DFT results

Compound & Space group & System & Functional & Density of states within about 0.4 eV of the Fermi level [states/eV per atom] \\
\hline
HfZr$_4$Se$_7$Te$_3$ & P3m1 & neutral vacant Se site (site 2 of 7), 45 atoms per supercell & r²SCAN+D3(BJ)+SOC & 0.317 \\
CuInTe2 & R3m & neutral In vacancy, 28-atom cell & rev-vdW-DF2 & 0.365 \\
Ti$_4$Nb$_4$Si$_5$Ge$_3$ & Pm & neutral vacant Nb site (next to 2 Ge, 2 Nb, 6 Si and 2 Ti), 32 atoms per supercell & HSE06 & 0.428 \\
Rh$_2$In$_9$ & P2$_1$/c & - & r²SCAN & 0.313 \\